Computed values

La2V2C3 [C2/m] (using the La2Cr2C3 cell parameters) was studied in DFT-PBEsol, where its average DOS within approximately ±0.2 eV of the Fermi level equals 0.554 states/eV per atom.

Within SevenNet-0 (machine-learned potential), Ag2CdGeSe2Te2 [Fmm2] is found to have a polycrystalline shear modulus in the Voigt-Reuss-Hill approximation of 7.81 GPa, an isotropic Young's modulus in the Voigt–Reuss–Hill (VRH) scheme of 21.98 GPa, a Voigt-Reuss-Hill Poisson ratio ν_VRH of 0.408, a polycrystalline longitudinal sound velocity of 2.997 km/s, a vt (polycrystal) of 1.182 km/s and a Debye temperature derived from elastic moduli of 128.0 K.

Cu2HgSiSeS2Te [Cm] was studied in HISS+SOC, where its calculated direct gap Eg,dir equals 1.500 eV.

Within LAK, Li2O [Pnma] (pressurized to 8 GPa) is found to have a harmonic average of the effective mass of holes over crystal directions of 1.571 m_e.

C12H10Cl2CdN2O4 [P-1] was studied in SevenNet-0+D3(BJ) (machine-learned potential), where its formation energy from the elements equals -0.46 eV atom⁻¹.

TaTiSi [P4/nmm] was studied in hybrid DFT (HSE06), where its average DOS within approximately ±0.2 eV of the Fermi level equals 0.385 states/eV per atom.

C6H12Te2 [P-1] was studied in rVV10, where its electron effective mass equals 2.42 m_e.

LuVNO [P4/mmm] was studied in hybrid DFT (HSE06), where its calculated electronic band gap equals 1.98 eV.